Computed values

Q: What does RPBE//r²SCAN+rVV10 give for the reaction SiH2Cl2(g) → SiHCl2* + H* (dissociative adsorption) at neighbouring atoms of two dimers in one row (bare Si and bare Si) on otherwise H-saturated Si(001)(2×1) (2.36 nm² surface cell) (remark: not checked against measurements)?
A: The E$_{ads}$ of the unreacted molecule (negative = bound) is 0.10 eV and the reaction energy relative to the separated reactants is -1.88 eV.

Q: What does r²SCAN+rVV10 give for the reaction O-H* + HfCl4 → O-HfCl3* + HCl (first ligand exchange) on dried amorphous SiO2, with strained, exposed Si and 1.4 free OH per nm² (1.45 nm² surface cell) (remark: not checked against measurements; one patch of a glass that a learned potential made)?
A: The E$_{ads}$ of the unreacted molecule (negative = bound) is -1.23 eV, the reaction energy with both reactants and products at infinite separation is -0.32 eV, the E(adsorbed products) − E(separated reactants), before desorption is -0.81 eV and the desorption energy of the gaseous product is 0.49 eV.